| Compound | Symmetry | Case | Theory | Remark | Electric quadrupole interaction constant eQV_zz/h of O-17 [MHz] | Integrated spin magnetization in the atom's Voronoi volume [electrons] |
|---|---|---|---|---|---|---|
| monoclinic hafnium dioxide | - | Nb at the Hf position adjacent to a N interstitial defect (Nb_Hf–N_i), charge +1, spin 1/2, about C1 symmetry, nucleus: O with 2 Hf at 2.06 Å and 1 Nb at 2.10 Å, 2.6 Å from the atom with the most spin | r2SCAN on HSE06 geometries | this charge is never the stable one | -1.47 | 0.030 |
| corundum (aluminium oxide) | - | C at the Al position adjacent to Mg at the Al position (CAl–MgAl), charge +3, spin 3/2, about C1 symmetry, nucleus: O with 4 Al at 1.88 to 2.07 Å, 4.59 Å from the atom with the most spin | r2SCAN on HSE06 geometries | the ground state is unsure | -2.61 | 0.253 |
| monoclinic zirconium oxide | P21/c, no. 14 | W at the Zr position (WZr), charge -1, spin 3/2, about C1 symmetry, nucleus: O with 3 Zr at 2.09 to 2.16 Å, 2.76 Å from the atom with the most spin | r2SCAN on HSE06 geometries | - | 1.41 | 0.055 |